Calculated properties

Rh4Sc3Zn in No. 166 / r²SCAN / magnetic moment 0.00 μB per atom
epsilon1-Cu3Ge / r²SCAN / magnetic moment 0.00 μB per atom
SrCa3O4 in R-3m / r²SCAN / magnetic moment 0.00 μB per atom
Ge2I3La4 in No. 164 / rev-vdW-DF2 / magnetic moment 0.00 μB per atom